Computed values

hydroxylated (010) surface of β-Ga$_2$O$_3$ with OH densities of 5.8 nm⁻² (terminal) and 5.8 nm⁻² (bridging), O atom (in HOZn; bonded to H and Zn, and to Ga of the surface; accepting an H bond from O) of the adsorbed product of the step O-ZnEt* + H2O → O-Zn(OH)* + C2H6 (earlier: ZnEt2 binds at O-H and loses Et as C2H6), surface concentration Γ = 0.73 nm⁻² | r2SCAN+rVV10 (remark: the product may have lower forms) | oxygen–hydrogen bond length: 0.96 Å | oxygen–zinc bond length: 1.94 Å | O(adsorbate)-Ga(surface) bond distance: 2.05 Å | H-bond distance as acceptor, measured to the H on the donor O: 2.17 Å | height h above the top non-H atom of the adsorbate-free slab: -0.2 Å
OH-terminated α-quartz SiO$_2$(0001) with 9.7 OH nm⁻² as geminal silanols, surface O atom (bonded to H and Si, and to Si of the adsorbate; donating an H bond to O; 0.1 Å below the adsorbate-free surface's top heavy atom) beside intact adsorbed SiH2, surface concentration Γ = 0.70 nm⁻² | r2SCAN+rVV10 | oxygen–hydrogen bond length: 1.02 Å | oxygen–silicon bond length: 1.66 Å | O–Si bond length to the adsorbate: 1.93 Å | d(H···O) of the donated H-bond: 1.56 Å
hydroxylated wurtzite ZnO(10$\bar{1}$0) with 3.0 on-top OH, 3.0 μ-OH and 3.0 H$_2$O per square nanometre, surface O atom (bonded to H and Zn, and to Al of the adsorbate; 0.2 Å above the adsorbate-free surface's top heavy atom) beside the adsorbed product of the step O-H* + AlMe2(OiPr) → O-AlMe(OiPr)* + CH4, surface concentration Γ = 0.75 nm⁻² | r2SCAN+rVV10 (remark: the product may have lower forms) | oxygen–hydrogen bond length: 0.96 Å | oxygen–zinc bond length: 1.96 Å | O–Al bond length to the adsorbate: 1.81 Å
hydroxylated α-Al$_2$O$_3$(0001) surface with 15.3 bridging OH groups per nm², surface O atom (bonded to H and 2 Al, and to Al of the adsorbate; 0.1 Å above the adsorbate-free surface's top heavy atom) beside the adsorbed product of the step (O)2AlMe* + H2O → (O)2Al(OH)* + CH4 (earlier: AlMe3 monomer binds at O-H and loses Me as CH4, then the grafted group loses Me as CH4 to another O-H), surface concentration Γ = 0.73 nm⁻² | r2SCAN+rVV10 (remark: the product may have lower forms) | oxygen–hydrogen bond length: 0.97 Å | shortest O–Al bond length: 1.90 Å | distance from O to its farthest bonded Al neighbor: 2.12 Å | O–Al bond length to the adsorbate: 1.86 Å
amorphous HfO2 with 6.7 OH per nm², O atom (in CH4AlO; bonded to H and Al, and to Hf of the surface; accepting an H bond from O, donating an H bond to O) of the adsorbed product of the step O-AlMe2* + H2O → O-AlMe(OH)* + CH4 (earlier: AlMe3 monomer binds at O-H and loses Me as CH4), coverage 0.84 per nm² | r2SCAN+rVV10 (remark: one small patch, and a learned potential made the glass; the product may have lower forms) | oxygen–hydrogen bond length: 0.97 Å | oxygen–aluminum bond length: 1.84 Å | O(adsorbate)-Hf(surface) bond distance: 2.36 Å | H-bond distance as acceptor, measured to the H on the donor O: 2.02 Å | d(H···O) of the donated H-bond: 2.28 Å | height h above the top non-H atom of the adsorbate-free slab: -2.2 Å